DFT results

Formula  Functional  Shortest Ru-Al distance (adsorbate Ru, surface Al) [angstrom]  Shortest adsorbate-surface Ru-Ru bond length [angstrom]  Shortest P-Al distance (adsorbate P, surface Al) [angstrom]  Shortest H-Al distance (adsorbate H, surface Al) [angstrom]  Intra-adsorbate Ru–P bond length [angstrom]  Longest intra-adsorbate F-P bond length [angstrom]
RuH(PF$_{3}$)$_{2}$ adsorbed on the Al-terminated RuAl(100) surface  rev-vdW-DF2  2.52  3.04  2.96  1.82  2.19  1.62